PBEsol+D3 gives ZnBa2N2 (I4/mmm, No. 139) (biaxial ε∥ = -2%, (100) plane) (remark: doubtful: the gap is so narrow that the bands may be inverted) an electron effective mass of 0.66 electron masses.

HSE06@PBE predicts that ordered W0.25Mo0.75Se2 (Pmm2, No. 25) (biaxial ε∥ = -0.75%, (010) plane) has a theoretical smallest direct gap of 1.539 eV.

PBE+U predicts that MnCoAgF6 (P321, No. 150) has a lattice constant a of 9.319 Å and a lattice constant c of 4.737 Å.

LAK gives Mg2AsCl (R3m) (-3% biaxial strain in the (0001) plane) an energy relative to the unstrained cell of 15.72 meV/atom and a mean in-plane stress, positive in tension of -3.184 GPa.